Simulation summary

TlInS2-II [R-3m] / WC (remark: doubtful: it includes the strain energy of another functional's geometry) / E_f: -0.55 eV per atom
YSc2InN4 [Pmmm] / r2SCAN / E_f: -1.50 eV per atom